DFT results

Within DFT-HSE06, N1 Ta1 (I4$_1$md, No. 109) is found to have a computed largest eigenvalue gap in the neighborhood of the Fermi level of 1.013 eV and a computed energy gap between occupied and unoccupied states of 1.013 eV. When N1 Ta1 (ε, hexagonal, P-62m) is measured, the band gap is 0 eV (a metal, no gap).
Within DFT-r2SCAN, Ca3 Pd1 (Pnma, No. 62) is found to have a V/N of 31.5 Å³/atom.
The (010) surface of TiTa2Mo (Immm) (9.2 Å film) was studied in DFT-PBEsol, where its γ$_{surf}$ equals 2.46 J m⁻².
The (100) surface of CoPdNi (C2/m) (5.3 Å film) was studied in LDA+SOC (remark: doubtful: it includes the strain energy of another functional's geometry), where its γ$_{surf}$ equals 2.24 J m⁻².
A neutral Co vacancy (site 2 of 3) in Co7 Cr1 (P-6m2, No. 187) (supercell of 24 atoms, under cobalt-rich conditions) was studied in PET-OMat-S (machine-learned potential), where its defect formation energy equals 1.81 eV.
An O-for-N substitution (1-fold site) in Li1 N3 (R-3m, No. 166) (1-in-24 replacement) was studied in BEEF-vdW (remark: doubtful: the cell's symmetry or starting geometry may have kept it from a lower structure), where its substitution energy equals 0.78 eV.
Within DFT-HSE06, a S-for-O substitution (site 5 of 8) in Al1 Nb2 O8 Sc1 (Cm, No. 8) (1-in-32 replacement) is found to have a computed largest eigenvalue gap in the neighborhood of the Fermi level of 3.601 eV and a computed energy gap between occupied and unoccupied states of 3.601 eV.
Within r2SCAN+rVV10, Fe1 Ti2 V3 (R-3m, No. 166) is found to have a density of states within about 0.4 eV of the Fermi energy of 1.026 states/eV per atom.
An As-for-Si substitution (site 1 of 2) in ordered MoCoGe$_{0.25}$Si$_{0.75}$ (C2, No. 5) (1-in-9 replacement) was studied in MS-B86bl (remark: doubtful: it includes the strain energy of another functional's geometry), where its substitution energy equals 1.87 eV.
Within DFT-r2SCAN, Cu5 Sc1 (F-43m, No. 216) is found to have a V/N of 13.2 Å³/atom.
Al2 Ca3 Ga4 (0 1 0) (C2/m, No. 12) (4.4 Å slab) was studied in HSEsol, where its computed band gap equals 0.00 eV.
Na3 Ta1 Te4 (R3m, No. 160) was studied in DFT-PBEsol, where its V/N equals 30.8 Å³/atom.
Within vdW-DF2, a neutral Al vacancy (5-fold site) in Al2 Ca1 Rh2 (P4/nmm, No. 129) (pure-element reservoirs, 30-atom supercell) (remark: doubtful: it includes the strain energy of another functional's geometry) is found to have a defect formation energy of 1.65 eV.
Within HISS, CaHgBr2 (R-3m) is found to have a computed minimum direct band gap of 4.275 eV and a m$_h$* (harmonic average over directions) of 1.243 m0.
Neutral Ni on the Fe site (next to 4 Fe and 8 Ni) in Cr1 Fe5 Ni6 (C2/m, No. 12) (supercell of 24 atoms) was studied in DFT-PBEsol (remark: doubtful), where its density of states within about 0.4 eV of the Fermi energy equals 0.979 states/eV per atom, its spin polarization P close to the Fermi level equals -31.75 %, its net μ$_{spin}$ per cell equals 24.85 μ_B and its max. atomic spin moment m$_s$ equals 2.543 μ_B.
Within DFT (LDA), As2 In3 P1 (1 0 0) (Imm2, No. 44) (4.3 Å slab) is found to have a valence band maximum below the vacuum level of 5.33 eV.
Within DFT-PBEsol, Mg1 Zn2 (C2/c, No. 15) is found to have a density of states within about 0.2 eV of the Fermi energy of 0.259 states/eV per atom.
The (11-20) surface of Ti2SnN (R3m) (4.6 Å film) was studied in DFT (LDA), where its density of states within about 0.2 eV of the Fermi energy equals 0.702 states/eV per atom.
Within PBEsol+DMFT, an Ag-for-Al substitution in D03-ordered Fe$_3$Al (1-in-8 replacement) is found to have a largest persistent d-electron local moment in the paramagnet of 2.235 μ_B and a largest instantaneous d-electron local moment of 2.555 μ_B.
Within SOGGA, Au1 In1 Sb1 (11-20) (P3m1, No. 156) (6.1 Å slab) is found to have a density of states within about 0.2 eV of the Fermi energy of 0.365 states/eV per atom.
Rb4KF5 (I4/mmm) was studied in DFT-HSE06, where its computed band gap equals 7.56 eV.
A (100) film of PdAuSn6Sb2 (about 12 Å thick (on the ordered crystal's own axes)) was studied in DFT-r2SCAN, where its density of states within about 0.2 eV of the Fermi energy equals 0.393 states/eV per atom.
Within WC, Au1 Ga1 Zr1 (Pnma, No. 62) is found to have a density of states within about 0.4 eV of the Fermi energy of 0.416 states/eV per atom.
TlNbOBr4 (C2) was studied in optB88-vdW, where its m$_h$* (harmonic average over directions) equals 0.593 m0.
Within DFT-r2SCAN, La3Rh2Pt7 (C2/m) is found to have a lattice parameter a of 9.422 Å, a unit-cell parameter b of 5.440 Å and a cell length c of 9.451 Å.
Co substituting for Ni in NiSi (Pmmn) (1 in 16) was studied in DFT-r2SCAN, where its substitution energy equals -0.05 eV.
Cs1 K2 S2 Tl1 (Pmn2$_1$, No. 31) was studied in SevenNet-l3i5 (machine-learned potential), where its highest Γ-point phonon frequency of the simulation cell equals 209.2 cm⁻¹.
Within DFT-PBEsol, a P-for-S substitution (site 1 of 3) in Ba2 S4 Te1 (P2$_1$/m, No. 11) (1-in-16 replacement) is found to have a net μ$_{spin}$ per cell of 1 μ_B and a max. atomic spin moment m$_s$ of 0.290 μ_B.
Within r2SCAN+rVV10, the (100) surface of Ni7GaAs2 (I4/mmm) (3.6 Å film) (remark: doubtful: the cells may differ in a second way, such as a distortion that only some of them made, so their differences needn't come from the stated change) is found to have a γ$_{surf}$ of 1.95 J m⁻².
Within r2SCAN+SOC, the (11-20) surface of AlNbCN (P3m1) (6.4 Å film) (remark: doubtful: it includes the strain energy of another functional's geometry) is found to have a γ$_{surf}$ of 1.60 J m⁻².
Within DFT-r2SCAN, a Cd-for-Mn substitution in Co4 Mn1 Y1 (F-43m, No. 216) (1-in-4 replacement) is found to have a substitution energy of 0.42 eV.
Mo5 Nb2 Ta1 W1 (Cm, No. 8) was studied in DFT-PBEsol, where its E$_f$ equals -0.10 eV atom⁻¹.